Simulation summary

[r2SCAN meta-GGA] cesium hexachloroantimonate (space group R-3): static ε_r = 6
[DFT (PBEsol)] CsRb5Au2Br4 (space group C2/m), -1% biaxial strain in the (001) plane: static ε_r = 6
[DFT (PBEsol)] NaTlCdS2 (space group C2/m) (remark: doubtful): static ε_r = 16
[DFT (PBEsol)] BeCdZn2Se4 (space group R3m) (remark: doubtful): static ε_r = 10